Simulation summary

ωB97X run on AgCdAlTe₃ (space group Cm), cobalt-for-aluminum substitution, substitution level 1/6 (remark: doubtful) finished: calculated HOMO-LUMO gap = 3.479 eV, total spin magnetic moment of the cell = 2 Bohr magnetons
BLYP run on CaRuFeP₂ (space group I4̄m2), neutral ruthenium-on-phosphorus antisite, 25-atom host supercell, chemical potentials taken from the elemental phases (remark: doubtful: it includes the strain energy of another functional's geometry) finished: formation energy E_f = 3.01 eV
DFT-r2SCAN run on CaMg₄Ge₃ (space group P4/mmm) finished: volume = 21.8 Å³/atom
DFT-HSE06 run on Na2MnBr2Cl2 (space group Pmm2) finished: net magnetization = 0.71 μ_B/atom